Simulation summary

1. Na2LiS3 (Cm): DFT (PBEsol) bulk modulus K 22 GPa